Simulation summary

Q: What does HSE06 on r2SCAN geometries give for an O atom (bonded to 1 In, 1 Ga and 2 Zn; to 1 In, 1 Ga and 1 Zn without the defect; 3.94 Å from the defect) at interstitial H (charge +1; as a hydroxyl; nearest metals Zn at 2.5 Å, In at 2.6 Å, Zn at 2.6 Å, Ga at 2.7 Å and Zn at 2.9 Å) in low-density a-InGaZnO₄ (ρ = 5.53 g/cm³) (remark: such values missed their lab check; a learned potential made the glass; the structure isn't a minimum in HSE06; includes a lasting rearrangement of the glass)?
A: The quadrupole coupling C_Q of ¹⁷O is 4.36 MHz.

Task: estimate the HSE06 on r2SCAN geometries result for an O atom (neighbours Ga at 1.81 Å (which has 4 O), Zn at 1.92 Å (4 O), In at 2.23 Å (5 O); 3.45 Å from the defect) at an O vacancy (charge 0; the missing O was bonded to 2 In and 2 Zn; nearest metals In at 1.7 Å, In at 2.2 Å, Zn at 2.2 Å, Zn at 2.6 Å and In at 3.4 Å) in a-InGaZnO (In:Ga:Zn = 4:2:3) (remark: such values missed their lab check; a learned potential made the glass).
Answer: quadrupole coupling C_Q of ¹⁷O 5.39 MHz and field-gradient asymmetry η 0.15

Q: What does LAK on r2SCAN geometries give for an O atom (bonded to 3 Ga; 3.98 Å from the defect) at an O vacancy (charge 0; the missing O was bonded to 3 Ga; nearest metals Ga at 1.5 Å, Ga at 1.7 Å, Ga at 2.0 Å, Ga at 2.8 Å and Ga at 3.1 Å) in amorphous form of Ga₂O₃ (remark: such values missed their lab check; a learned potential made the glass)?
A: The quadrupole coupling C_Q of ¹⁷O is 4.29 MHz.

Task: estimate the HSE06 on r2SCAN geometries result for an O atom (bonded to 4 In at 2.12 to 2.22 Å) (the higher in coupling of 2 such) in amorphous In2O3 (defect-free, quenched sample 3) (remark: such values missed their lab check; a learned potential made the glass).
Answer: quadrupole coupling C_Q of ¹⁷O 2.09 MHz